[vdW-DF3-opt1] Bi2AuSr in P4/nmm, (100) facet, 4.7 Å film (remark: doubtful: it includes the strain energy of another functional's geometry): γ_surf = 0.58 J/m2
[DFT (PBEsol)] UFe4Sn2 in P42/mnm, (100) surface, 10.6 Å film (remark: doubtful): average DOS within approximately ±0.2 eV of the Fermi level = 0.977 states/eV per atom, spin polarization near the Fermi level = -16.70 %, maximum local spin moment = 2.493 μB
[r²SCAN+SOC] Mg3Ru in I4/mmm, neutral Mg vacancy (site 3 of 3), 32-atom cell: average DOS within approximately ±0.4 eV of the Fermi level = 0.537 states/eV per atom
[TM] Cu2Gd in Fd-3m: average DOS within approximately ±0.4 eV of the Fermi level = 0.883 states/eV per atom, spin polarization near the Fermi level = -5.24 %, maximum local spin moment = 6.912 μB
[r2SCAN meta-GGA] CaMnOS in Cmc21 (remark: not the ground state): hole effective mass mh* harmonically averaged over directions = 1.411 m₀, maximum local spin moment = 4.057 μB
[HSE06 hybrid DFT] ZnMnF4 in Pnc2, neutral Mn interstitial (Mn_{i}), 24-atom cell (remark: not the ground state): theoretical maximum gap around the Fermi energy = 3.880 eV, theoretical energy separation between the highest filled and lowest empty states = 3.880 eV, total spin magnetic moment of the cell = 25 μB, maximum local spin moment = 4.442 μB
[PET-OMat-S (machine-learned potential)] W6Fe7 in R-3m, (10-11) surface, 4.0 Å film: γ_surf = 3.32 J/m2
[HSE06 hybrid DFT] In4Ga3Sb7 in Cm, neutral Sb-on-Ga antisite (site 1 of 3), 42-atom cell, from the pure elements (remark: doubtful: it includes the strain energy of another functional's geometry): formation energy = 1.54 eV
[vdW-DF2] Ni2SrGe2 in I4/mmm, (101) facet, 7.6 Å film: average DOS within approximately ±0.2 eV of the Fermi level = 0.596 states/eV per atom
[HSE06 hybrid DFT] Zn8Se4TeS3 in R3m: volume per atom = 22.6 Å3/atom
[HSE06 hybrid DFT] Al3GaPSb3 in Pm (remark: doubtful: it includes the strain energy of another functional's geometry): heat of formation = -0.30 eV per atom
[r2SCAN meta-GGA] double perovskite WLaMgNaO6 in C2/m: theoretical maximum gap around the Fermi energy = 3.562 eV, theoretical energy separation between the highest filled and lowest empty states = 3.562 eV
[r2SCAN meta-GGA] CaSrNI in P63mc, neutral I vacancy (V_{I}), 32-atom cell: total spin magnetic moment of the cell = 1 μB, maximum local spin moment = 0.020 μB
[DFT (PBEsol)] Ta2Zr3C5, (100) film, about 14 Å thick ({211} on the underlying cubic axes), with Al for the outermost Ta: average nearest-neighbor distance = 2.169 Å, vertical height h between the lowest and highest atoms = 12.80 Å, distance from a substituent to the closest unsubstituted atom of the slab = 1.973 Å
[r2SCAN meta-GGA] Fe5Al3B2 in P4/mbm, neutral Al vacancy (15-fold site), 40-atom cell (remark: doubtful): total spin magnetic moment of the cell = 32.95 μB
[r2SCAN meta-GGA] ZnPdNbTi in P4mm, neutral O at an interstitial site (O_{i}), 32-atom cell: maximum displacement of a host atom from its unrelaxed position = 0.359 Å
[PBEsol+DMFT] ScCr2Te4 in C2/m, (001) surface, 12.2 Å film: largest paramagnetic-state d-shell local moment at long times = 4.361 μB, largest instantaneous d-shell magnetic moment = 4.441 μB
[HSE06 hybrid DFT] Pd2Ti in I4/mmm, Sb dopant on a Pd site (Sb_{Pd}), 1 in 18: average DOS within approximately ±0.4 eV of the Fermi level = 0.336 states/eV per atom
[r2SCAN meta-GGA] CuRb2F5 in P4/mmm, neutral Rb vacancy (V_{Rb}), 32-atom cell: mean outward relaxation of the nearest neighbours around the defect = 0.087 Å, maximum displacement of a host atom from its unrelaxed position = 0.117 Å
[PET-OMAD-S (machine-learned potential)] Al in Fm-3m, (001) surface, 6.0 Å film: γ_surf = 1.09 J/m2 [experimental value: Al (Fm-3m): mean surface energy = 1.14 J/m² (at 23-32% of melting temperature, possibly oxidized surface, void annealing)]
[SevenNet-0 (machine-learned potential)] RuHf2Ge2 in P4/mbm: elastic stiffness constant C44 = 57.04 GPa, Voigt-Reuss-Hill Poisson ratio ν_VRH = 0.398, polycrystalline longitudinal sound velocity = 4.397 km/s, polycrystalline transverse sound velocity = 1.813 km/s, Debye temperature ΘD from the average sound velocity = 236.1 K
[r2SCAN meta-GGA] Rh4PtAl5 in P4/mmm, (110) surface, 6.2 Å film: average nearest-neighbor distance = 2.558 Å, slab thickness d between the centres of the outermost atoms = 4.496 Å, minimum atomic pair distance r_min = 2.493 Å
[r2SCAN meta-GGA] NiTaP in Pnma, (100) facet, 12.1 Å film: WF = 4.99 eV
[HSE06+D3(BJ)] SnVS3Te in P3m1: average DOS within approximately ±0.4 eV of the Fermi level = 0.165 states/eV per atom, spin polarization near the Fermi level = 49.59 %, maximum local spin moment = 1.701 μB
[N12-SX] Zn3YMg3 in P63/m, (0001) facet, 4.5 Å film (remark: doubtful: it includes the strain energy of another functional's geometry): γ_surf = 1.11 J/m2
[EAM (force field)] AgCu2Co7 in Amm2: bulk modulus B0 = 155 GPa
[PET-MAD-S 1.6 (machine-learned potential)] CaPt2Ga2 in P4/nmm: elastic stiffness constant C44 = 32.29 GPa, Voigt-Reuss-Hill Poisson ratio ν_VRH = 0.398, polycrystalline longitudinal sound velocity = 3.475 km/s, polycrystalline transverse sound velocity = 1.431 km/s, Debye temperature ΘD from the average sound velocity = 181.4 K
[DFT (PBEsol)] AuPd8Fe2 in C2/m: heat of formation = -0.08 eV per atom
[rVV10] CaGe2P2 in R-3m, sheet, 1 layer: valence band maximum below the vacuum level = 4.74 eV
[r²SCAN+D3(BJ)] TaS2 (tantalum(IV) sulfide) in R-3m, Zn dopant on a Ta site (Zn_{Ta}), 25% Zn: unit cell dimension a = 3.348 Å, c-axis lattice parameter = 35.55 Å, average distance from the dopant site to its 6 nearest neighbors = 2.428 Å, relative variation of the volume per atom = -1.937 %
[SevenNet-l3i5 (machine-learned potential)] NiRu6Ta5 in Immm (remark: doubtful: it relaxed to a cell whose proportions differ from the given one's by over 8%; without LO-TO splitting): highest-frequency Γ mode without LO–TO splitting = 197 cm-1
[AM05] ordered W0.875Mo0.125 in R-3m, Nb dopant on a Mo site (Nb_{Mo}), 1 in 4 (remark: doubtful: it includes the strain energy of another functional's geometry): substitutional energy = -0.40 eV